Computed values

GGA-PBEsol predicts that a substitutional tin impurity at the copper site (Sn_Cu) (site 2 of 3) in Sr4Cu3Ga intermetallic [Pmm2] (1 in 12) has a density of states within about 0.4 eV of the Fermi level of 0.647 states/eV per atom.
HSE gives a substitutional hafnium impurity at the zirconium site (Hf_Zr) in ordered ZrSb0.5P0.5 [P6_3/mmc] (1 in 16) a density of states within about 0.4 eV of the Fermi level of 0.228 states/eV per atom.
GGA-PBEsol predicts that neutral antisite palladium on the bismuth sublattice (Pd_Bi) in Bi2Pd intermetallic [Fm-3m] (24-atom cell) has a density of states within about 0.4 eV of the Fermi level of 0.475 states/eV per atom.
r²SCAN predicts that a substitutional cobalt impurity at the aluminum site (Co_Al) in MoAl12 intermetallic [Im-3] (4.17% Co) has a density of states within about 0.4 eV of the Fermi level of 0.452 states/eV per atom.
r²SCAN gives MgScPt6 [P4/mmm] a density of states within about 0.4 eV of the Fermi level of 0.693 states/eV per atom.
SOGGA11 gives Hf6InN (hafnium indium nitride) [R-3] a density of states within about 0.4 eV of the Fermi level of 0.800 states/eV per atom.
GGA-PBEsol predicts that Bi substituting for Al (next to 10 Al and 2 Mo) in MoAl5 [R-3c] (10% Bi) has a density of states within about 0.4 eV of the Fermi level of 0.437 states/eV per atom.
GGA-PBEsol predicts that a substitutional gallium impurity at the tin site (Ga_Sn) (8-fold site) in Ni6Cu4Sn3Bi intermetallic [Cm] (1 in 9) has a density of states within about 0.4 eV of the Fermi level of 0.551 states/eV per atom.
HSE predicts that Sr3PdGa3 intermetallic [P-1] has a density of states within about 0.4 eV of the Fermi level of 0.564 states/eV per atom.
GGA-PBEsol predicts that a substitutional iron impurity at the copper site (Fe_Cu) (site 1 of 2) in Cu3Si (copper silicide) [Pmmn] (1 in 24) has a density of states within about 0.4 eV of the Fermi level of 0.312 states/eV per atom, a spin polarisation near the Fermi level of -8.80 %, a net spin moment of the cell of 1.303 μB and a largest spin moment on one atom of 1.432 μB.
HSE predicts that Al1 C1 N1 Zr3 [P-3m1] has a density of states within about 0.4 eV of the Fermi level of 0.308 states/eV per atom.
HSE gives Mg4Pt4ZnIn3 intermetallic [P-43m] a density of states within about 0.4 eV of the Fermi level of 0.368 states/eV per atom and a highest zone-centre vibration of the computed cell of 250.9 cm⁻¹.